DFT results

At the MACE-MPA-0 (machine-learned potential) level, ScIn2GaO6 (R3) (-0.75% biaxial strain in the (0001) plane) shows an energy relative to the unstrained cell of 1.461 meV/atom and a mean in-plane stress, positive in tension of -2.541 GPa.
According to LDA, ZnGeN2 (R3m) (-0.8% biaxial strain in the (0001) plane) has an energy relative to the unstrained cell of 1.839 meV/atom and a mean in-plane stress, positive in tension of -3.177 GPa.
At the PET-OMat-S (machine-learned potential) level, Mo2Fe (Fmmm) (+3% uniaxial strain along [001]) shows an energy relative to the unstrained cell of 7.064 meV/atom and a uniaxial stress, positive in tension of 5.481 GPa.
According to PET-OMat-S (machine-learned potential), Cs2TeI6 (Fm-3m) (+1.2% shear strain between [110] and [001]) has an energy relative to the unstrained cell of 0.150 meV/atom and a shear stress of 0.079 GPa.
At the MACE-MPA-0+D3(BJ) (machine-learned potential) level, MoCr2Si6 (C222) (+1% biaxial strain in the (010) plane, other dimensions held) shows an energy relative to the unstrained cell of 4.677 meV/atom and a mean in-plane stress, positive in tension of 5.922 GPa.
According to PET-MAD-S 1.6 (machine-learned potential), InGa2Sb3 (Imm2) (+2% biaxial strain in the (001) plane) has an energy relative to the unstrained cell of 5.157 meV/atom and a mean in-plane stress, positive in tension of 1.321 GPa.
At the PET-OMat-S+D3(BJ) (machine-learned potential) level, LiBiTeO6 (Imma) (+1.5% biaxial strain in the (001) plane) shows an energy relative to the unstrained cell of 3.831 meV/atom and a mean in-plane stress, positive in tension of 2.500 GPa.
At the vdW-DF-cx level, 2H-SnS2 (+0.5% biaxial strain in the (0001) plane) shows an energy relative to the unstrained cell of 0.494 meV/atom and a mean in-plane stress, positive in tension of 0.682 GPa.